Calculations on tetragonal YAgSb₂ in No. 129 with PBEsol+SOC yield a plasma frequency of 4.3 eV, an RMS Fermi speed of 0.76 ×10⁶ m/s, an ω_log of 12 meV, a λ-weighted rms phonon frequency √⟨ω²⟩ of 14 meV, a λ⟨(ħω)²⟩ of 66 meV² and a phonon energy ħω where cumulative λ(ω) reaches λ/2 of 14 meV. With r²SCAN, we obtain for orthorhombic ZrSn₂ in No. 70 a plasma frequency of 4.7 eV, an RMS Fermi speed of 0.77 ×10⁶ m/s, an ω_log of 14 meV, a λ-weighted rms phonon frequency √⟨ω²⟩ of 16 meV, a λ⟨(ħω)²⟩ of 74 meV² and a phonon energy ħω where cumulative λ(ω) reaches λ/2 of 14 meV.